First-principles data

Si(001)-(2×1):H surface, apart from the reacting sites, reaction SnH4(g) → SnH3* + H* (dissociative adsorption; SnH3 goes to the Ge atom and H to the Si atom) at the two atoms of one dimer (bare Si and bare Ge), 2.36 nm² cell; RPBE//r2SCAN+rVV10 (remark: r2SCAN+rVV10 missed its lab check on barriers); barrier height referenced to the adsorbed state: -0.14 eV; ΔE‡ measured from the infinitely separated reactants: -0.07 eV; reverse barrier: 1.71 eV; effective energy barrier (largest climb from any state to any later state on the path): 0.07 eV
Y/Nb-substituted SrTiO3 in the perovskite structure (1 Ti-site Y and 1 Ti-site Nb per 8 f.u.), lowest arrangement found, stress-free, space group P1, pseudocubic axes a ≤ b ≤ c; r2SCAN+rVV10 (remark: not checked against measurements); a: 3.962 Å; cell length b: 3.965 Å; cell length c: 3.969 Å; formula unit volume V_fu: 62.35 Å^3; mean interoctahedral B–X–B bond angle: 163.7 °; max. cell-angle deviation from 90°: 0.1 °
gas-phase reaction ZnCl(NHEt) → ZnHCl + HN=CHMe; transition-state theory on CCSD(T)//PBE0-D3(BJ) (remark: not checked against measurements); log10 of the high-pressure-limit unimolecular rate constant k∞ in s⁻¹ at 200 °C: -6.2; log10 of the high-pressure-limit unimolecular rate constant k∞ in s⁻¹ at 300 °C: -2.8; log10 of the high-pressure-limit unimolecular rate constant k∞ in s⁻¹ at 400 °C: -0.5
GaN (space group P63mc) doped with 1.2×10²¹ cm⁻³ Ge (2.78% of the Ga sublattice), periodic array of neutral dopants, at the undoped r2SCAN lattice, no spin-orbit coupling; HSE06 on r2SCAN geometries (remark: not checked against measurements); scattering potential of the dopant for conduction electrons (product of cell volume and r.m.s. matrix element, wave vector change 0.61 Å⁻¹, 1.21 eV from the band edge): 79 eV Å³
amorphous InGaZnO4 (cooled at 270 K/ps), O atom (bonded to 1 In, 1 Ga and 2 Zn at 1.90 to 2.17 Å), defect-free, quenched sample 2; r2SCAN (remark: such values missed their lab check; a learned potential made the glass); NQCC C_Q for ¹⁷O: 2.81 MHz; quadrupolar asymmetry parameter η_Q: 0.87
zb-Al0.83Sc0.17N:Y with Y on 4.17% of cation sites, stress-free, one quasi-random Al38Sc8Y2N48 cell; LDA (remark: the same calculation in HSE06 missed its lab check); computed bandgap energy (counting any defect levels): 2.72 eV
the third transition state in the aqueous cleavage of the Si-O bond of Si(OH)3-OAl(OH)3⁻ (a cluster model of a silicate of Al) by HF2⁻, 3 further explicit waters, etchant at 1 mol/L, associative path; at this point: Si-O breaks; ωB97M-V/SMD//B3LYP-D4 (remark: continuum solvation is poor at so high a charge); Si-O WBO (bond to leaving group): 0.23; central Si atomic charge (IAO): 1.93 e; IAO charge on the leaving O: -0.93 e
GaN (P63mc) with Ge on 2.08% of the N sites (9.2×10²⁰ cm⁻³), periodic array of neutral dopants, at the undoped r2SCAN lattice, no spin-orbit coupling; LAK on r2SCAN geometries (remark: not checked against measurements; the valence band edge is ill-defined); computed majority-spin in-gap impurity band centroid above the valence band edge: 0.68 eV; computed E_bottom(in-gap impurity band, majority spin) − E_V: 0.57 eV; computed top of the majority-spin in-gap impurity band relative to the VBM: 0.74 eV; degree of filling of the spin-majority impurity band in the forbidden gap: 100 %; projection of the spin-up (majority) in-gap impurity band onto the Ge atom: 29 %; contribution from the neighbours of Ge to the impurity band in the band gap (majority spin): 23 %
4H-CSi, Mg atom occupying a C lattice site, 4H polytype, quasi-cubic (k) C site, charge +4, Mg relaxed off the site, like an interstitial beside a vacancy, no free-carrier scattering, averaged over directions; HSE06 (partly with r2SCAN force constants) + T-matrix and Boltzmann transport (remark: the same calculation in r2SCAN missed its lab check on dopants that give free carriers; the defect's scattering is probably a little low; from a small supercell, whose images affect the defect strongly; rough, as an atom is too loosely held to be harmonic); phonon thermal conductivity at 300 K and a defect density of 1 × 10¹⁷ cm⁻³: 466 W/m·K; 300 K lattice thermal conductivity at a defect density of 1E18 cm-3: 440 W/m·K; κ_L at 300 K with 1 × 10¹⁹ defects/cm³: 333 W/m·K; lattice heat conductivity for 1 × 10²⁰ defects per cubic centimetre at 300 K: 136 W/m·K
reaction CH3N(CH2)CCHN(CH2)CH2(a) → CH3N(CH)CCHN(CH2)CH2(a) + H(a) on δ-Ni2Si(100), Ni termination, b < a < c axis convention; optB88-vdW//rev-vdW-DF2 (remark: not checked against measurements); ΔE_rxn (species adsorbed separately): 0.31 eV
Si(100) slab with H surface coverage of 1.7 atoms per square nanometre, built from the bare p(2×2) surface with buckled dimers, reaction 1/2 H2(g) → H(surface), 1.18 nm² cell; rev-vdW-DF2//r2SCAN+rVV10 (remark: r2SCAN+rVV10 missed its lab check on metals); average reaction energy from zero to this coverage: -0.91 eV
B3-type AlN with cation-site occupancies of 16.7% Zn and 16.7% Ti, stress-free, one quasi-random Al32Zn8Ti8N48 cell; r2SCAN+rVV10 (remark: not checked against measurements); lattice constant a: 4.435 Å
amorphous HfO2 with 6.7 OH per nm², C atom (bonded to 3 H and Si; one of 3 alike) of intact adsorbed trimethyl(pyrrolidino)silane, coverage 0.84 per nm²; r2SCAN ΔSCF on r2SCAN+rVV10 geometries (remark: not checked against measurements; one small patch, and a learned potential made the glass); core-level C 1s binding-energy shift (relative to C bonded to 3 H and Si in gaseous SiMe3(NC4H8)): -0.55 eV; initial-state part of the C 1s shift (relative to C bonded to 3 H and Si in gaseous SiMe3(NC4H8)): 0.37 eV; final-state (screening) part of the C 1s shift (relative to C bonded to 3 H and Si in gaseous SiMe3(NC4H8)): -0.92 eV
α-cristobalite SiO2(101) with 4.9 single silanols per nm², reaction O-Sn(NMe2)3* → O-Sn(NMe2)(NMeCH2)* + HNMe2 (hydrogen transfer between ligands; following O-H* + Sn(NMe2)4 → O-Sn(NMe2)3* + HNMe2; the grafted Sn is bonded to one O of the surface), 1.63 nm² cell; r2SCAN+rVV10; ZPE correction to the barrier: -0.09 eV
S-covered RuAl(110) at a coverage of 1.0 S atoms/nm², starting from the clean surface, 1.00 nm² cell; r2SCAN+rVV10 (remark: from a provisional projection; r2SCAN+rVV10's magnetism here may be an artefact); mean ICOHP in the starting surface of the aluminum–ruthenium back bonds that remain intact, surface Al subsequently bonded to 1 added S: -1.89 eV; avg. ICOHP (Al–Ru back bonds, intact), after modification, surface Al bound to 1 added S: -1.67 eV
the gas-phase reaction InH2(NiPr2) → InH2 + NiPr2; PBE0-D3(BJ); r(In-N), leaving ligand, reactant geometry: 2.024 Å; total bond order to the leaving ligand (Wiberg-Mayer analysis): 1.01; relaxed bond stiffness (inverse compliance) of the bond being cleaved: 285 N/m; Bader charge of the leaving ligand in the reactant: -0.52 e; vertical bond dissociation energy, electronic energy only: 280 kJ/mol